According to optB88-vdW//r2SCAN+rVV10, the reaction Y(MeCp)3 → C18H20Y* + H* (by C-H scission, on the surface's metal atoms; Y(MeCp)3 = tris(methylcyclopentadienyl)yttrium) at a full inhibitor layer of butanethiol (bound by BuSH → C4H9S* + ½ H2; 5.6 per nm²) on TiN (100), bare (1.78 nm² supercell) (remark: not checked against measurements; from a constrained structure, not a true saddle; the inhibitors move aside, over an unknown barrier; the reference layer relaxed to a lower form) has a transition-state energy (relative to the separated reactants) of 4.72 eV and a shift of the transition-state energy by the inhibitor (inhibited less uninhibited surface, each at its best site) of 4.78 eV.
According to r2SCAN+rVV10, the reaction [C4H9S]* + WOCl4 → Cl* + [C4H9S]WOCl3 at a full inhibitor layer of butanethiol (bound by BuSH → C4H9S* + ½ H2; 6.1 per nm²) on bare W(110) (1.48 nm² cell) (remark: not checked against measurements; from a constrained structure, not a true saddle; the top may be a constrained point on the way into the layer) has a transition-state energy (relative to the separated reactants) of 2.53 eV.
At the transition-state theory on r2SCAN+rVV10 level, the reaction Ru(tmm)(CO)3 → Ru(tmm)(CO)2* + CO* (Ru(tmm)(CO)3 = tricarbonyl(trimethylenemethane)ruthenium) at a full inhibitor layer of butanal (bound by butanal → C4H7O* + ½ H2; 5.9 per nm²), less one molecule per cell, on bare Mo(110) (1.54 nm² cell, gas at 10 Pa) (remark: not checked against measurements; from a constrained structure, not a true saddle; the inhibitors move aside, over an unknown barrier; the top may be a constrained point on the way into the layer; the top may be too high; with estimated vibrations) shows a log10 of the rate constant of the reaction from the adsorbed state in s⁻¹ (250 °C) of -7.3.
According to transition-state theory on optB88-vdW//r2SCAN+rVV10, the reaction Si-H* + Hf(NEtMe)4 → Si-Hf(NEtMe)3* + HNEtMe (Hf(NEtMe)4 = tetrakis(ethylmethylamido)hafnium) on Si(110):H with one Si–H bond per top-layer atom (at a gas pressure of 10 Pa, in a 1.25 nm² simulation cell) (remark: r2SCAN+rVV10 missed its lab check on sticking probabilities; a higher saddle may lie on the way; crowded by its periodic images) has a Arrhenius activation energy of the reaction from the adsorbed state (250 °C) of 0.78 eV and a log10 of the rate constant of the reaction from the adsorbed state in s⁻¹ (250 °C) of 4.8.
At the optB88-vdW//r2SCAN+rVV10 level, MoO2Cl2 adsorbed on a full inhibitor layer of aniline (bound by aniline + NH2* → C6H6N* + NH3; 3.8 per nm²) on aminated monoclinic HfO2(001), with 3.8 bridging NH2 and 3.8 bridging OH per nm² (1.06 nm² cell) (remark: not checked against measurements; the slab has a lower form) shows a molecular adsorption energy (negative if bound) of -0.64 eV.
According to optB88-vdW//r2SCAN+rVV10, the reaction Ru(EtCp)(dmpd) → C14H19Ru* + H* (by C-H scission; Ru(EtCp)(dmpd) = (2,4-dimethylpentadienyl)(ethylcyclopentadienyl)ruthenium) at a full inhibitor layer of aniline (bound by aniline → C6H6N* + ½ H2; 5.4 per nm²), less one molecule per cell, on bare Cu(111) (1.48 nm² cell) (remark: not checked against measurements; a structure isn't fully relaxed; a surface atom is drawn up, over an unknown barrier; from a constrained structure, not a true saddle) has a transition-state energy (relative to the separated reactants) of 2.30 eV, an activation barrier (from the adsorbed state) of 3.11 eV and a shift of the transition-state energy by the inhibitor (inhibited less uninhibited surface, each at its best site) of 2.11 eV.
At the r2SCAN+rVV10 level, the reaction Hf(NMe2)4 → C8H23HfN4* + H* (by C-H scission; Hf(NMe2)4 = tetrakis(dimethylamido)hafnium) at a full inhibitor layer of aniline (bound by aniline → C6H6N* + ½ H2; 3.0 per nm²), less one molecule per cell, on bare Rh(111) (0.99 nm² cell) (remark: r2SCAN+rVV10's magnetism here may be an artefact) shows a reacting C-H distance at the transition state of 1.53 Å, a reacting H-Rh distance at the transition state of 1.67 Å and a reacting C-Rh distance at the transition state of 2.48 Å.
At the rev-vdW-DF2//r2SCAN+rVV10 level, the reaction Ru(EtCp)2 → C14H17Ru* + H* (by C-H scission; Ru(EtCp)2 = bis(ethylcyclopentadienyl)ruthenium) at a full inhibitor layer of (dimethylamino)trimethylsilane (bound by SiMe3(NMe2) → SiC5H14N* + ½ H2; 2.2 per nm²) on clean ruthenium (101̄0) surface (0.92 nm² supercell) (remark: not checked against measurements; its electronic state is in doubt; r2SCAN+rVV10's magnetism here may be an artefact) shows a transition-state energy (relative to the separated reactants) of -0.10 eV, an activation barrier (from the adsorbed state) of 0.87 eV, a shift of the transition-state energy by the inhibitor (inhibited less uninhibited surface, each at its best site) of 3.18 eV and a reaction energy (from the separated reactants to the adsorbed products) of -0.77 eV.